[HSE06] Bi3AsS6 (10-2) surface in P21/m, monoclinic, S-terminated, with S and BiAsS2 beneath, from the bulk band edges: EA = 4.91 eV